{"compound": "Hf2 Pd6 Ti1 Zr3", "space_group": "Cmmm", "method": "PET-MAD-S 1.6 (machine-learned potential)", "maximum phonon frequency at Γ (simulation cell) [cm⁻¹]": 264.1, "mixing enthalpy with respect to P4/mmm ZrTiPd₂ and P4/mmm ZrHfPd₂ [meV atom⁻¹]": 0.289}
{"compound": "Sc2In2Al3N7", "space_group": "Cm", "method": "PET-MAD-S 1.6+D3(BJ) (machine-learned potential)", "maximum phonon frequency at Γ (simulation cell) [cm⁻¹]": 728.4}
{"compound": "Ag1 Co2 Cu4 In3", "space_group": "Amm2", "method": "MACE-MPA-0 (machine-learned potential)", "maximum phonon frequency at Γ (simulation cell) [cm⁻¹]": 202.0}
{"compound": "AlInGa2PSb3", "space_group": "Pm", "method": "DFT-r2SCAN", "maximum phonon frequency at Γ (simulation cell) [cm⁻¹]": 369.2, "mixing enthalpy with respect to Amm2 In₂Ga₂PSb₃ and Amm2 Al₂Ga₂PSb₃ [meV atom⁻¹]": 6.906}
{"compound": "ordered CuI₀.₅Cl₀.₅", "space_group": "P4̄m2", "method": "DFT-PBEsol", "maximum phonon frequency at Γ (simulation cell) [cm⁻¹]": 217.8}
{"compound": "Al1 Ni4 Pd2 Ti5", "space_group": "Imm2", "method": "PET-OMat-S (machine-learned potential)", "maximum phonon frequency at Γ (simulation cell) [cm⁻¹]": 331.3, "mixing enthalpy with respect to Immm Ti₅Ni₆Al and Immm Ti₅Pd₆Al [meV atom⁻¹]": 19.30}
{"compound": "Ba2 Ni3 P8 Pd1", "space_group": "P4̄m2", "method": "PET-OMat-S (machine-learned potential)", "maximum phonon frequency at Γ (simulation cell) [cm⁻¹]": 447.1}
{"compound": "YGaAlN3", "space_group": "Imm2", "method": "DFT-PBEsol", "maximum phonon frequency at Γ (simulation cell) [cm⁻¹]": 678.0}
{"compound": "Ac4 Ge1 I4 Si1", "space_group": "P2/m", "method": "PET-OMat-S+D3(BJ) (machine-learned potential)", "maximum phonon frequency at Γ (simulation cell) [cm⁻¹]": 241.5, "mixing enthalpy with respect to R3̄m Ac₂GeI₂ and R3̄m Ac₂SiI₂ [meV atom⁻¹]": -0.103}
{"compound": "Ca1 O8 Sn2 Sr3", "space_group": "Amm2", "method": "rigid-ion Morse (force field)", "maximum phonon frequency at Γ (simulation cell) [cm⁻¹]": 888.4}
{"compound": "Be1 Hg4 S1 Se3 Te1", "space_group": "C2", "method": "PET-OMAD-S (machine-learned potential)", "maximum phonon frequency at Γ (simulation cell) [cm⁻¹]": 475.9, "mixing enthalpy with respect to Imm2 BeHg₄Se₃Te₂ and Imm2 BeHg₄Se₃S₂ [meV atom⁻¹]": -0.257}
{"compound": "Cl5 F1 Rb3 Rh1", "space_group": "Cm", "method": "DFT-PBEsol", "maximum phonon frequency at Γ (simulation cell) [cm⁻¹]": 442.1}
{"compound": "Fe1 Ge2 Mn2 N2 V3", "space_group": "Fmm2", "method": "SevenNet-0 (machine-learned potential)", "maximum phonon frequency at Γ (simulation cell) [cm⁻¹]": 576.2}
{"compound": "S1 Sb4 Sc4 Se3", "space_group": "I4mm", "method": "PET-OMAD-S (machine-learned potential)", "maximum phonon frequency at Γ (simulation cell) [cm⁻¹]": 252.2, "mixing enthalpy with respect to P4/nmm ScSbS and P4/nmm ScSbSe [meV atom⁻¹]": 5.532}
{"compound": "Cd1 Hg4 S6 Te4 Zn5", "space_group": "Cm", "method": "SevenNet-0 (machine-learned potential)", "maximum phonon frequency at Γ (simulation cell) [cm⁻¹]": 271.2, "mixing enthalpy with respect to R3m Hg₂Cd₃S₃Te₂ and R3m Hg₂Zn₃S₃Te₂ [meV atom⁻¹]": 0.329}
{"compound": "Cs1 In3 K1", "space_group": "I4/mmm", "method": "PET-OMat-S (machine-learned potential)", "maximum phonon frequency at Γ (simulation cell) [cm⁻¹]": 178.2}
{"compound": "Al6 Hf5 Nb1 Pd4", "space_group": "Amm2", "method": "PET-OMAD-S (machine-learned potential)", "maximum phonon frequency at Γ (simulation cell) [cm⁻¹]": 312.1}
{"compound": "F4 O1 Pu4 S3", "space_group": "I4̄2m", "method": "DFT-PBEsol", "maximum phonon frequency at Γ (simulation cell) [cm⁻¹]": 371.2}
{"compound": "ordered In₀.₂Ga₀.₈Sb", "space_group": "Imm2", "method": "DFT-PBEsol", "maximum phonon frequency at Γ (simulation cell) [cm⁻¹]": 216.6}
{"compound": "Al3 In1 P3 Sb1", "space_group": "Pm", "method": "GFN1-xTB (tight binding)", "maximum phonon frequency at Γ (simulation cell) [cm⁻¹]": 419.1}
{"compound": "As2 Au2 Bi1 Pd2 Sb1 Sr2", "space_group": "Imma", "method": "SevenNet-0 (machine-learned potential)", "maximum phonon frequency at Γ (simulation cell) [cm⁻¹]": 170.7, "mixing enthalpy with respect to P4/nmm SrPdAuAsSb and P4/nmm SrPdAuAsBi [meV atom⁻¹]": -6.416}
{"compound": "C8 Si4 Ta1 Zr3", "space_group": "P1", "method": "SevenNet-l3i5 (machine-learned potential)", "maximum phonon frequency at Γ (simulation cell) [cm⁻¹]": 812.5, "mixing enthalpy with respect to Cm TaSiC₂ and Cm ZrSiC₂ [meV atom⁻¹]": -18.78}
{"compound": "TlInAl2Po4", "space_group": "I422", "method": "PET-MAD-S 1.6 (machine-learned potential)", "maximum phonon frequency at Γ (simulation cell) [cm⁻¹]": 320.0}
{"compound": "Sr5MgSn2O", "space_group": "Cm", "method": "DFT-PBEsol", "maximum phonon frequency at Γ (simulation cell) [cm⁻¹]": 387.4, "mixing enthalpy with respect to P3̄m1 Sr₆Sn₂O and P3̄m1 Mg₆Sn₂O [meV atom⁻¹]": -17.74}